Calculated properties

Crystal & System & Method & Remark & Segregation energy at the most stable site, relative to a substitutional site in bulk Al3Sc (negative = favorable segregation) [eV] \\
\hline
Cl-for-Al substitution at the Σ3 (112)[1-10] STGB of L1_2 Al3Sc & solute coverage of one atom per 1.64 nm² & RPBE & not checked against measurements & -1.22 \\